First-principles data

Rb2TlRhF6 [Fm-3m] by r2SCAN -> electrons per atom (filled shells, Rh 4d) 7.1, band centre from the valence band top (filled shells, Rh 4d) -1.65 eV, electrons per atom (filled shells, F 2p) 5.6, band centre from the valence band top (filled shells, F 2p) -4.16 eV
Hf2PtZn [Amm2] by r2SCAN (remark: metallic, and in good metals electrons carry most of the heat) -> bulk over shear modulus 2.66, longitudinal sound speed 4.07 km/s, transverse sound speed 2.04 km/s, mean sound speed 2.29 km/s, Debye temperature 258 K, minimum lattice thermal conductivity 0.65 W/(m K)
MgCoNiGa [F-43m] by r2SCAN -> permittivity at 633 nm (ε1) -7.4, permittivity at 633 nm (ε2) 18
SrCu4Ag8 [I4/mmm] by r2SCAN -> interband ε2 (0.5 eV) 90, interband ε2 (0.75 eV) 52, interband ε2 (1 eV) 39, interband ε2 (1.25 eV) 22, interband ε2 (1.5 eV) 11, interband ε2 (2 eV) 5.4
La6Sb2As3Te [C2/m] by r2SCAN+rVV10 -> states at the Fermi level per eV per atom of its element (La 5d) 0.34, states at the Fermi level per eV per atom of its element (La 4f) 0.041, states at the Fermi level per eV per atom of its element (Sb 5s) 0.001, states at the Fermi level per eV per atom of its element (Sb 5p) 0.071, states at the Fermi level per eV per atom of its element (As 4s) 0.001, states at the Fermi level per eV per atom of its element (As 4p) 0.049
HfMnGa [P63/mmc] by r2SCAN -> mean Bader charge (Hf) 1.18 e, mean Bader charge (Mn) -0.15 e, mean Bader charge (Ga) -1.02 e
Cr2S3 [P21/m] by r2SCAN -> hole mass (at 2° from [10−1]) 0.75 m_e, hole mass (along b) 1.8 m_e, hole mass (at 23° from [101]) 5.3 m_e
Sc4Co2Ag [R-3m] by r2SCAN -> formation energy -0.12 eV per atom
SrHfTeO6 [P-31c] by HSE06 -> calculated band gap 4.84 eV
LaBiZnFeO6 [Pc] by HSE06 -> calculated band gap 1.01 eV
ScMgNiZn [F-43m] by r2SCAN -> bulk modulus 90 GPa
EuZnCl4 [I41/a] by HSE06 -> calculated band gap 3.34 eV
Ta2Nb3Mo4 [P-3m1] by r2SCAN -> resistivity times mean free path along worst axis 9.35 ×10⁻¹⁶ Ω m²
Y8Ge3SeS4 [R-3m] by r2SCAN -> reflectance (450 nm) 31 %, reflectance (550 nm) 32 %, reflectance (633 nm) 34 %, reflectance (650 nm) 34 %
Co2P5O15 [P2/c] by r2SCAN+U -> density 3.20 g/cm³
C8H10FeO4 [P-1] by r2SCAN+rVV10 -> mean spins with what they induce (Fe) 4 μB
Sr2SiO3Cl2 [I4/m] by r2SCAN shifted to the HSE06 gap -> refractive index at 589 nm (across c) 1.72, refractive index at 589 nm (along c) 1.70
C4H8Br2CdN8 [P21/c] by r2SCAN+rVV10 shifted to the HSE06 gap -> refractive index at long wavelengths 1.80, electronic permittivity 3.24, refractive index at 589 nm 1.84, birefringence at long wavelengths 0.363, birefringence at 589 nm 0.396, Abbe number 29
BaMgRhZn2 [P4/mmm] by r2SCAN -> colour CIELAB (L*) 68, colour CIELAB (a*) -3, colour CIELAB (b*) 3, colour CIELAB (C*) 4
Ta2NbGa [P4/mmm] by r2SCAN -> states at Fermi level with spin-orbit coupling 0.44 per eV per atom
CaNb3O6 [Immm] by r2SCAN -> mean Bader charge (Ca) 1.60 e, mean Bader charge (Nb) 2.06 e, mean Bader charge (O) -1.29 e
C9H20N2O4 [Cmc21] by r2SCAN+SOC -> valence spin splitting 0.00 meV, conduction spin splitting 0.00 meV
Zr3Cu4Al2 [C2/m] by r2SCAN -> shear modulus 53.2 GPa, Young's modulus 140 GPa, Poisson ratio 0.32, density 6.53 g/cm³, hydrostatic bulk modulus 126 GPa, universal anisotropy index 0.35
AgPb2PuO6 [R3] by r2SCAN+U -> largest spin moment within a sphere 1.40 μB